Calculated properties

compound & space group & case & method & remark & result & measured \\
\hline
wurtzite Al$_{0.75}$Sc$_{0.25}$N doped with 8.33% B on the cation sites & - & zero stress, one Al$_{32}$Sc$_{12}$B$_4$N$_{48}$ special quasirandom structure (SQS), single-domain & HSE06 & not checked against measurements & e$_{33}$ 2.24 C m⁻²; e$_{31}$ -0.59 C m⁻²; e$_{15}$ -0.26 C m⁻²; e31,f -1.72 C m⁻² & - \\
aqueous cleavage of the Si-H bond of Si(SiH3)(PH2)(OH)-H (a cluster model of silicon with phosphorus) by F⁻ & - & 3 added explicit waters, c(etchant) = 1 mol/L, along the associative path & ωB97M-V/C-PCM//B3LYP-D4 & this method missed its lab check & G$_{rel}$ of the reactant complex (RC) at 25 °C, with the infinitely separated reactants set to zero 19.2 kJ mol⁻¹; ΔG‡(TS1) vs. separated reactants (Si–F formation, 25 °C) 36.7 kJ mol⁻¹; Gibbs energy change from the separated reactants to the first intermediate (adduct) at 25 °C 20.1 kJ mol⁻¹; Gibbs free energy of the second intermediate (bond cleaved, new group on the central atom) relative to the separated reactants at 25 °C 69.9 kJ mol⁻¹; Gibbs energy ΔG of transition state 3 (involving 2 hydrogen transfers) at 25 °C referenced to the reactants at infinite separation 71.9 kJ mol⁻¹; Gibbs free energy change from the separated reactants to the product complex at 25 °C -54.9 kJ mol⁻¹ & - \\
wolfram(320) surface & Im$\bar{3}$m & non-reconstructed, misoriented from the (110) plane & LDA on rescaled PBEsol geometries & not checked against measurements & surface energy γ 3.98 J/m^2 & W (Im-3m): mean surface energy = 2.9 J/m² (crystal-vapor) \\
wurtzite AlN alloyed with Ca and Si at 4.17% and 4.17% of the cation sites, respectively & - & zero external stress, random alloy modelled by one Al$_{44}$Ca$_2$Si$_2$N$_{48}$ SQS & HSE06 on r2SCAN+rVV10 geometries & this method missed its lab check & calculated band gap (counting any defect levels) 4.97 eV & - \\
an isolated pair of neutral H and Ag atoms & - & lowest electronic state found, spin-unrestricted & scalar-relativistic r2SCAN & - & 2M_S at R = 1.2 Å 0.00; 2M_S at R = 1.3 Å 0.00 & - \\
dissociative electron ionisation of an isolated CrO$_2$Cl(NH$_2$) molecule into CrO$_2$Cl⁺, neutral NH$_2$ and 2 outgoing electrons & - & - & r2SCAN-D4//ωB97X-D3(BJ) & not checked against measurements & thermochemical onset at 0 K 13.50 eV & - \\
amorphous In-Ga-Zn oxide (In:Ga:Zn = 4:1:1) & - & O atom (bonded to 2 In and 1 Ga at 1.86 to 2.14 Å), defect-free, quenched sample 4 & r2SCAN with semicore states & such values missed their lab check; a learned potential made the glass & NQCC C_Q for ¹⁷O 5.41 MHz & - \\
In-Ga-O in the amorphous phase (In:Ga at. ratio 2:1) & - & O atom (bonded to 1 In and 2 Ga at 1.83 to 2.16 Å), undefected host, quenched structure no. 2 & r²SCAN & such values missed their lab check; a learned potential made the glass & NQCC C_Q for ¹⁷O 3.30 MHz; EFG asymmetry parameter η 0.82 & - \\
first TS of Si-N bond scission by H$_3$PO$_4$ in aqueous solution (SiF$_3$-NHSiH$_3$ cluster model of silicon nitride) & - & 3 further explicit waters, etchant at 1 mol/L, associative path; at this point: Si-O forms & B3LYP-D4/C-PCM & - & Si(central)–N(leaving) bond length 1.679 Å; magnitude of the unstable-mode frequency 109 cm-1; forming Si–O bond distance 2.338 Å; bond angle between the attacking and departing groups 83 deg & - \\
nickel monoaluminide(430) surface & Pm$\bar{3}$m & unreconstructed, vicinal to (110), second most stable step-edge termination (PBEsol, mid-range chemical potentials), lowest-coordinated atom 8-fold Ni, deficit of 0.5 Al atoms per period relative to bulk plus terraces & PBEsol & not checked against measurements & surface energy γ (chemical potentials midway between the pure elements' limits) 2.15 J/m^2 & - \\
an O vacancy near the interface of amorphous HfO2 on amorphous InGaZnO4 & - & 6.5 Å into the amorphous InGaZnO4 from interface 2, at a site bonded to 1 Ga + 1 In + 1 Zn, Fermi level at the VBM of amorphous InGaZnO4, against O2 molecules & r²SCAN & one site in one model; not checked against measurements & formation energy (q = +1) 3.36 eV; formation energy (q = 0) 4.15 eV & - \\
free-standing SnO$_2$(100) thin film (rutile, P42/mnm, 2 cation layers) & - & bare surfaces & LDA on r2SCAN+rVV10 geometries & not checked against measurements & surface energy γ (mean of both faces) 1.52 J/m^2; relative energy with respect to the bulk rutile phase (P42/mnm) 1446.7 meV per cation; vacuum-level difference ΔE$_{vac}$ between the two sides (absolute value) 0.00 eV & - \\
disordered RuO2 layer on Ru(0001), with 3.8 OH per nm² (a model of ruthenium's native oxide) & - & tricarbonyl(trimethylenemethane)ruthenium adsorbed on a full inhibitor layer of (dimethylamino)trimethylsilane (bound by SiMe3(NMe2) + H* → SiC3H9* + C2H7N; 2.5 per nm²), 1.57 nm² cell, gas at 10 Pa & transition-state theory on rev-vdW-DF2//r2SCAN+rVV10 & not checked against measurements; its electronic state is in doubt; one patch of a glass that a learned potential made; with estimated vibrations & log10(θ) at adsorption-desorption equilibrium for the intact molecule, 250 °C, reactions ignored -10.3 & - \\
dissociation of SiFBrI into SiFI and Br in the gas phase & - & - & CCSD(T)//ωB97X-D3(BJ) & not checked against measurements & bond dissociation energy D_0 2.08 eV & - \\
the Σ19 (331)[1-10] symmetric tilt grain boundary in L12 Al3Sc & - & - & RPBE & not checked against measurements & grain boundary energy per unit area 0.924 J/m^2 & - \\
isolated system of one neutral chlorine atom and one neutral argon atom & - & most stable electronic state found, E = 0 for the dissociated atoms & scalar-relativistic Hartree-Fock & not checked against measurements & potential energy of interaction with the atoms 0.45 Å apart 989.4 eV; potential energy of interaction with the atoms 0.5 Å apart 747.2 eV; potential energy of interaction with the atoms 0.6 Å apart 460.0 eV; potential energy of interaction with the atoms 0.7 Å apart 305.0 eV; potential energy of interaction with the atoms 0.8 Å apart 208.4 eV; potential energy of interaction with the atoms 0.9 Å apart 138.1 eV & - \\